According to r²SCAN, a RbZn2HP2O8(010) slab [P-1, #2] (terminated by O over ZnO) has an E_surf of 0.5 J/m^2.

At the r2SCAN+U level, an α-VO4Te(010) slab (terminated by O over V, Te and O) shows an E_surf of 0.8 J/m^2.

At the r2SCAN+rVV10 level, the (010) surface of Mg2HgSe3 [Cc] (ending in MgHgSe2 over Mg2Se2) shows an E_surf of 0.5 J/m^2.

At the r²SCAN level, a LaSi3N5(010) slab [P212121, #19] (terminated by La over N, Si and N) shows an E_surf of 2.5 J/m^2.

According to r²SCAN, an IrPdAg2F8(010) slab [P-1, #2] (terminated by Ag over F) has an E_surf of 0.3 J/m^2.

At the r²SCAN level, an Ir3Ge(110) slab [I4/mcm, #140] (terminated by a half-occupied layer of Ir2Ge2 over Ir) shows an E_surf of 2.7 J/m^2.

At the r²SCAN level, a Ga2Zr5C3(01-12) slab [R-3m, #166] (terminated by Ga over Zr, Zr, C and ZrC) shows an E_surf of 1.8 J/m^2.

According to r2SCAN+U, a VIn2O5(100) slab [Pna21, #33] (terminated by O over In, O, O and InV) has an E_surf of 1.2 J/m^2.

At the r²SCAN level, a Bi3AgO6(10-1) slab [P2/m, #10] (terminated by a half-occupied layer of Bi over 2 O) shows an E_surf of 0.4 J/m^2.

According to r2SCAN+U, a BiNiO5As(001) slab [P-1, #2] (terminated by a half-occupied layer of BiO over a half-occupied layer of BiO and O) has an E_surf of 0.7 J/m^2.

At the r²SCAN level, the (100) face of red lead (Pb3O4) (terminated by Pb (out of PbO2) over 2 O (out of PbO2) and Pb) shows an E_surf of 0.3 J/m^2.

According to r²SCAN, the (001) surface of Y3Ga9Al2 [Immm] (ending in Y over 2 Ga) has an E_surf of 0.8 J/m^2.

At the r²SCAN level, a Ge3O4(110) slab [Pbam, #55] (terminated by Ge over O) shows an E_surf of 0.3 J/m^2.

According to r²SCAN, a GaPtPdSc(100) slab [F-43m, #216] (terminated by a half-occupied layer of PdPt over ScGa) has an E_surf of 1.7 J/m^2.

At the r²SCAN level, an AlCaSiO4F(100) slab [C2/c, #15] (terminated by O over O and CaAlSiF) shows an E_surf of 1.0 J/m^2.

According to r²SCAN, a Cd3Tm(110) slab [Cmcm, #63] (terminated by Cd over Cd and Cd) has an E_surf of 0.8 J/m^2.

At the r²SCAN level, the (010) surface of K3AuSn4 [Pmmn] (ending in K over Sn) (remark: The ionisation energy lies outside the usual range, so it may be wrong) shows an E_surf of 0.2 J/m^2.

According to r²SCAN, a L12 Zn3Ti(110) slab (terminated by a half-occupied layer of Zn over TiZn) has an E_surf of 1.6 J/m^2.

At the r²SCAN level, an AlCa3N3(010) slab [P21/c, #14] (terminated by 2 Ca over Ca) shows an E_surf of 1.3 J/m^2.

According to r²SCAN, a Nb2BaO6(100) slab [Pbam, #55] (terminated by O over O and O) has an E_surf of 0.8 J/m^2.

According to r²SCAN, a Sn2Ag2Sr(001) slab [I4/mmm, #139] (terminated by a half-occupied layer of Sr over Sn) has an E_surf of 0.9 J/m^2.

At the r2SCAN+rVV10 level, an In2Te(0001) slab [P-3m1, #164] (terminated by In over Te) shows an E_surf of 0.5 J/m^2.

At the r2SCAN+rVV10 level, an Al2MgBa2As4(100) slab [C2/m, #12] (terminated by As over Al) shows an E_surf of 0.8 J/m^2.

According to r²SCAN, the (100) surface of Ti2MoC3 [Pnma] (ending in MoC (out of Ti2MoC3) over Ti2C2 (out of Ti2MoC3), Ti2MoC3 and Ti2MoC3) has an E_surf of 2.0 J/m^2.